| formula | method | remark | thermochemical onset at 0 K [eV] |
|---|---|---|---|
| NbF + Cl⁻ channel of DEA to gaseous NbFCl | PBE0-D3(BJ)//ωB97X-D3(BJ) | not checked against measurements | 1.53 |